Crystal & Symmetry & System & Functional & Remark & Defect formation enthalpy ΔH$_{f}$ [eV] \\
\hline
RaSrBr$_{4}$ & R-3m & Ra$_{\mathrm{i}}^{0}$ defect, 24-atom supercell, elemental reference states & MS0 & doubtful: it includes the strain energy of another functional's geometry & 2.3 \\